Computed values

formula  case  functional  remark  result
the reaction Co(EtCp)* + H* → Co* + EtCpH* on Co/Si-terminated CoSi2(110)  EtCpH: 1-ethylcyclopentadiene  harmonic transition-state theory on rev-vdW-DF2  this method missed its lab check on barriers  log10 of the forward rate constant in s⁻¹ (200 °C, per site at unit coverages) 5.6; log10 of the forward rate constant in s⁻¹ (300 °C, per site at unit coverages) 7.0; log10 of the forward rate constant in s⁻¹ (400 °C, per site at unit coverages) 8.0; log10 of the backward rate constant in s⁻¹ (300 °C, per site at unit coverages) 4.2
reaction MoCpCl* → MoCl* + (Cp)* on Mo(110)  -  harmonic transition-state theory on rev-vdW-DF2  this method missed its lab check on barriers; an adsorbate's ring lies on the surface, and has nearly left its metal  log10 of the forward rate constant in s⁻¹ (200 °C) 7.7; log10 of the forward rate constant in s⁻¹ (300 °C) 8.6; log10 of the forward rate constant in s⁻¹ (400 °C) 9.3
SiI2OCH(CH3)2* → SiIOCH(CH3)2* + I* on C49 TiSi2(021) (Si-terminated, a < c < b setting)  -  harmonic transition-state theory on RPBE//rev-vdW-DF2  the saddle is mainly another motion than the bond's breaking  log10 of the forward rate constant in s⁻¹ (200 °C) 9.9; log10 of the forward rate constant in s⁻¹ (300 °C) 10.2; log10 of the forward rate constant in s⁻¹ (400 °C) 10.5; log10 of the backward rate constant in s⁻¹ (300 °C, per site at unit coverages) 4.0
CH3CH(CH2)NCHCH* dissociation to CH3C(CH2)NCHCH* and H* on NiSi(010) with mixed Ni/Si termination (indexed with b < a < c)  -  harmonic transition-state theory on rev-vdW-DF2  this method missed its lab check on barriers  log10 of the forward rate constant in s⁻¹ (200 °C) 5.3; log10 of the forward rate constant in s⁻¹ (300 °C) 6.7; log10 of the forward rate constant in s⁻¹ (400 °C) 7.6; log10 of the backward rate constant in s⁻¹ (300 °C, per site at unit coverages) 7.0